First-principles data

Crystal; Symmetry; Case; Theory; Remark; Result; experiment
NaGaS2; I-42d, #122; -; r2SCAN; without LO-TO splitting; ω_max(Γ) 375 cm⁻¹; -
CaYC4; Cmmm, #65; uniaxial [001] strain of +2%; PBEsol; -; volume 14.3 Å³/atom; -
Y3ScS6; Cm; -; PET-OMAD-S+D3(BJ) (machine-learned potential); -; bulk modulus 47 GPa; -
pyrite-type TiO2; Pa-3, #205; -; r2SCAN; -; E_form -3.11 eV per atom; TiO2 (rutile, P42/mnm): formation enthalpy = -945 kJ/mol, or -3.26 eV/atom (298 K)
Ni2In-type Mg2Sn; -; -; PET-MAD-S 1.6 (machine-learned potential); -; E_form -0.03 eV per atom; Mg2Sn (Fm-3m): formation enthalpy = -76.57 kJ/mol, or -0.2645 eV/atom
Hf2SnSSe5; P3m1; -; rVV10; -; lowest optical-branch frequency at the BZ center (negative for an imaginary mode) 17.24 cm⁻¹; -
NiZn2Si; I-4m2, #119; keeping the NiCu2Si lattice; r2SCAN; -; "electronic DOS in a window of about ±0.2 eV centered on the Fermi energy 0.421 states/eV per atom; mean Fermi velocity ⟨vF⟩ 5.447 10⁵ m/s; largest atomic spin magnetic moment 0.000 μB"; -
Hg2SbPO4I2; Pm; -; vdW-DF2; -; E_form -0.93 eV per atom; -